Crystal	Case	Theory	Remark	Activation energy (E_act) [eV]
a-SiO₂ with a surface OH coverage of 4.1 per nm²	reaction C4H10O3P* + H* → C4H10 + HO3P* at a full inhibitor layer of butylphosphonic acid (bound by BuPO3H2 + OH* → PC4H10O3* + H2O; 3.4 per nm²), lateral cell area: 1.45 nm²	r²SCAN+rVV10	this method missed its lab check on layers' densities and losses; one patch of a glass that a learned potential made; the slab has a lower form	3.32